Compound, Symmetry, Theory, Remark, Result
Ba2RhHfO6, Fm-3m, r²SCAN, -, bandgap calculated with spin–orbit coupling (SOC) 0.00 eV
Zr2CrFe3, P63/mmc, r²SCAN, -, average Bader volume per Zr atom 14.7 Å^3; average Bader volume per Cr atom 14.3 Å^3; average Bader volume per Fe atom 15.5 Å^3
Ba4GeAs4, P42/nmc, r²SCAN+rVV10, -, m* of holes parallel to the (001) plane 0.64 m0; hole eff. mass (c direction) 2.8 m0
Y3AsSe2, Immm, r²SCAN, "metallic, and in good metals electrons carry most of the heat", "bulk modulus divided by modulus of rigidity 1.69; longitudinal acoustic velocity 5.05 km s⁻¹; v_t 2.90 km s⁻¹; mean sound velocity v_m 3.22 km s⁻¹; θ_D 332 K; κ_L,min 0.72 W/(m·K)"
Ba2CoMnAl2F14, C2/c, r²SCAN+U, -, energy separation to the next valence band of the same spin 0.00 eV; energy spacing ΔE between the α- and β-spin valence-band tops 0.94 eV
SrB2Se4, R-3, HSE06, -, calculated bandgap energy 3.21 eV
RuNb3S6, P6322, r²SCAN, -, volume per atom 17.3 Å³/atom
Ba2Sr(AsO4)2, R-3m, r²SCAN + SOC, -, SOC-corrected r2SCAN band gap 5.14 eV